LAK on r²SCAN geometries run on amorphous In-Ga-Zn oxide (In:Ga:Zn = 4:2:3), 16 Ga atoms, defect-free, quenched sample 1 (remark: such values missed their lab check; a learned potential made the glass) finished: mean size of the quadrupole coupling C_Q of ⁷¹Ga (over all) = 13.9 MHz, mean size of the quadrupole coupling C_Q of ⁷¹Ga (over the 9 bonded to 4 O) = 13.6 MHz, mean size of the quadrupole coupling C_Q of ⁷¹Ga (over the 7 bonded to 5 O) = 14.4 MHz
LAK on r²SCAN geometries run on amorphous ternary oxide containing gallium and zinc in a mole ratio of 2 to 1, 48 Ga atoms, defect-free quenched configuration #1 (remark: such values missed their lab check; a learned potential made the glass) finished: mean size of the quadrupole coupling C_Q of ⁷¹Ga (over all) = 15.1 MHz, mean size of the quadrupole coupling C_Q of ⁷¹Ga (over the 37 bonded to 4 O) = 15.3 MHz, mean size of the quadrupole coupling C_Q of ⁷¹Ga (over the 11 bonded to 5 O) = 14.2 MHz
DFT-r2SCAN run on amorphous In-Ga oxide (In:Ga = 1:5), 60 Ga atoms, defect-free, quenched sample 2 (remark: such values missed their lab check; a learned potential made the glass) finished: mean size of the quadrupole coupling C_Q of ⁷¹Ga (over all) = 16.1 MHz, mean size of the quadrupole coupling C_Q of ⁷¹Ga (over the 34 bonded to 4 O) = 15.8 MHz, mean size of the quadrupole coupling C_Q of ⁷¹Ga (over the 20 bonded to 5 O) = 17.9 MHz, mean size of the quadrupole coupling C_Q of ⁷¹Ga (over the 6 bonded to 6 O) = 11.9 MHz
LAK on r²SCAN geometries run on a-InGaZnO4 cooled at a rate of 270 × 10¹² K/s, 24 Ga atoms, defect-free quenched configuration #7 (remark: such values missed their lab check; a learned potential made the glass) finished: mean size of the quadrupole coupling C_Q of ⁷¹Ga (over all) = 17.2 MHz, mean size of the quadrupole coupling C_Q of ⁷¹Ga (over the 18 bonded to 4 O) = 18.1 MHz, mean size of the quadrupole coupling C_Q of ⁷¹Ga (over the 6 bonded to 5 O) = 14.4 MHz
HSE06 on r²SCAN geometries run on amorphous multicomponent oxide with In, Ga and Zn cations in a mole ratio of 2:2:1, 28 Ga atoms, defect-free quenched configuration #4 (remark: such values missed their lab check; a learned potential made the glass) finished: mean size of the quadrupole coupling C_Q of ⁷¹Ga (over all) = 17.0 MHz, mean size of the quadrupole coupling C_Q of ⁷¹Ga (over the 21 bonded to 4 O) = 17.6 MHz, mean size of the quadrupole coupling C_Q of ⁷¹Ga (over the 7 bonded to 5 O) = 15.4 MHz
r²SCAN with semicore states run on amorphous ternary oxide containing indium and gallium in a mole ratio of 2 to 1, 24 Ga atoms, defect-free quenched configuration #2 (remark: such values missed their lab check; a learned potential made the glass) finished: mean size of the quadrupole coupling C_Q of ⁷¹Ga (over all) = 17.4 MHz, mean size of the quadrupole coupling C_Q of ⁷¹Ga (over the 10 bonded to 4 O) = 19.9 MHz, mean size of the quadrupole coupling C_Q of ⁷¹Ga (over the 10 bonded to 5 O) = 14.7 MHz, mean size of the quadrupole coupling C_Q of ⁷¹Ga (over the 4 bonded to 6 O) = 18.0 MHz
LAK on r²SCAN geometries run on amorphous In-Ga-Zn oxide (In:Ga:Zn = 3:1:1), 14 Ga atoms, defect-free, quenched sample 1 (remark: such values missed their lab check; a learned potential made the glass) finished: mean size of the quadrupole coupling C_Q of ⁷¹Ga (over all) = 17.1 MHz, mean size of the quadrupole coupling C_Q of ⁷¹Ga (over the 6 bonded to 4 O) = 16.2 MHz, mean size of the quadrupole coupling C_Q of ⁷¹Ga (over the 7 bonded to 5 O) = 16.7 MHz
LAK on r²SCAN geometries run on amorphous multicomponent oxide with In, Ga and Zn cations in a mole ratio of 1:2:1, 36 Ga atoms, defect-free quenched configuration #1 (remark: such values missed their lab check; a learned potential made the glass) finished: mean size of the quadrupole coupling C_Q of ⁷¹Ga (over all) = 17.1 MHz, mean size of the quadrupole coupling C_Q of ⁷¹Ga (over the 18 bonded to 4 O) = 18.9 MHz, mean size of the quadrupole coupling C_Q of ⁷¹Ga (over the 17 bonded to 5 O) = 15.1 MHz
r²SCAN with semicore states run on amorphous In-Ga-Zn oxide (In:Ga:Zn = 1:1:2), 18 Ga atoms, defect-free, quenched sample 2 (remark: such values missed their lab check; a learned potential made the glass) finished: mean size of the quadrupole coupling C_Q of ⁷¹Ga (over all) = 17.0 MHz, mean size of the quadrupole coupling C_Q of ⁷¹Ga (over the 16 bonded to 4 O) = 17.7 MHz
LAK on r²SCAN geometries run on amorphous multicomponent oxide with In, Ga and Zn cations in a mole ratio of 1:1:4, 12 Ga atoms, defect-free quenched configuration #1 (remark: such values missed their lab check; a learned potential made the glass) finished: mean size of the quadrupole coupling C_Q of ⁷¹Ga (over all) = 15.6 MHz, mean size of the quadrupole coupling C_Q of ⁷¹Ga (over the 11 bonded to 4 O) = 15.0 MHz
DFT-r2SCAN run on amorphous In-Ga-Zn oxide (In:Ga:Zn = 4:1:1), 12 Ga atoms, defect-free, quenched sample 4 (remark: such values missed their lab check; a learned potential made the glass) finished: mean size of the quadrupole coupling C_Q of ⁷¹Ga (over all) = 15.9 MHz, mean size of the quadrupole coupling C_Q of ⁷¹Ga (over the 3 bonded to 4 O) = 23.7 MHz, mean size of the quadrupole coupling C_Q of ⁷¹Ga (over the 6 bonded to 5 O) = 12.2 MHz, mean size of the quadrupole coupling C_Q of ⁷¹Ga (over the 3 bonded to 6 O) = 15.7 MHz
HSE06 on r²SCAN geometries run on amorphous multicomponent oxide with In, Ga and Zn cations in a mole ratio of 2:3:1, 36 Ga atoms, defect-free quenched configuration #2 (remark: such values missed their lab check; a learned potential made the glass) finished: mean size of the quadrupole coupling C_Q of ⁷¹Ga (over all) = 16.8 MHz, mean size of the quadrupole coupling C_Q of ⁷¹Ga (over the 23 bonded to 4 O) = 17.6 MHz, mean size of the quadrupole coupling C_Q of ⁷¹Ga (over the 12 bonded to 5 O) = 15.8 MHz